{"formula": "Tl2O2ClBr", "sg": "Pmm2, No. 25", "xc": "SevenNet-0+D3(BJ) (machine-learned potential)", "V/N [Å3/atom]": 23.4}
{"formula": "ZnCd2MgO4", "sg": "C2/m, No. 12", "xc": "DFT-r2SCAN", "lattice parameter a [angstrom]": 10.64, "b-axis lattice constant [angstrom]": 3.148, "cell parameter along the c axis [angstrom]": 5.451, "density [g cm⁻³]": 6.985, "average nearest-neighbor distance [angstrom]": 2.193, "conventional unit cell angle β [deg]": 99.79}
{"formula": "In12La3Mg", "sg": "P4/mmm, No. 123", "xc": "vdW-DF2", "N(E) within ~0.4 eV of E_F [states/eV per atom]": 0.477}
{"formula": "InZn2La2", "sg": "P4/mbm, No. 127", "case": "(100) facet, 14.4 Å film", "xc": "DFT-HSE06", "N(E) within ~0.2 eV of E_F [states/eV per atom]": 0.678}
{"formula": "GaLuB2O5N", "sg": "P1, No. 1", "case": "close pair", "xc": "DFT-HSE06", "lattice parameter a [angstrom]": 4.756, "b-axis lattice constant [angstrom]": 4.776, "cell parameter along the c axis [angstrom]": 10.70, "minimum N–N separation [angstrom]": 2.426}
{"formula": "rock-salt AgBr", "sg": "Fm-3m", "case": "Cl substituting for Br, 1 in 16", "xc": "DFT-r2SCAN", "lattice parameter a [angstrom]": 5.770, "mean distance between the dopant and its 6 nearest neighbours [angstrom]": 2.826, "lattice volume change on a per-atom basis [%]": -0.747}
{"formula": "Sc3GeTe2", "sg": "Fddd, No. 70", "case": "(001) facet, 6.0 Å film", "xc": "DFT (LDA)", "vacuum work function [eV]": 3.90}
{"formula": "MgYAu2", "sg": "P4/mmm", "case": "neutral Au vacancy, 32-atom cell", "xc": "DFT-PBEsol", "N(E) within ~0.4 eV of E_F [states/eV per atom]": 0.531}